{"compound": "amorphous Ga2O3", "system": "defect-free", "method": "r²SCAN", "remark": "such values missed their lab check; a learned potential made the glass", "average absolute oxygen-17 quadrupole coupling constant C_Q (mean of 4 quenched samples) [MHz]": 5.08, "mean ¹⁷O QCC magnitude (C_Q, lowest of 4 quenched configurations) [MHz]": 4.98, "largest site-averaged ¹⁷O C_Q magnitude among 4 quenched models [MHz]": 5.18, "scatter (1σ) of the mean size of the quadrupole coupling C_Q of ¹⁷O (over 4 quenched samples) [MHz]": 0.08, "mean size of the quadrupole coupling C_Q of ⁷¹Ga (mean over 4 quenched samples) [MHz]": 16.4, "mean size of the quadrupole coupling C_Q of ⁷¹Ga (lowest of 4 quenched samples) [MHz]": 16.0}
{"compound": "non-crystalline In-Zn oxide of metal composition In:Zn = 1:1", "system": "90 O atoms, defect-free, quenched sample 2", "method": "HSE06 on r²SCAN geometries", "remark": "such values missed their lab check; a learned potential made the glass", "average magnitude of the ¹⁷O quadrupole coupling constant C_Q over all O atoms [MHz]": 2.81, "mean oxygen-17 quadrupolar coupling magnitude C_Q for the 15 atoms with 3 metal nearest neighbours [MHz]": 4.81, "mean oxygen-17 quadrupolar coupling magnitude C_Q for the 75 atoms with 4 metal nearest neighbours [MHz]": 2.41}